Calculated properties

compound & system & method & remark & maximum Gibbs energy rise from the reactants or any minimum to a later transition state at 25 °C [kJ/mol] & log₁₀(k_TST/s⁻¹) per bond (pure H₂O, 25 °C) \\
\hline
the aqueous cleavage of the Si-H bond of SiH(GeH3)(OH)-H (a cluster model of SiGe) by water & 3 further explicit waters, in pure water, associative path & ωB97M-V/C-PCM//B3LYP-D4 & this method missed its lab check & 108.2 & -6.2 \\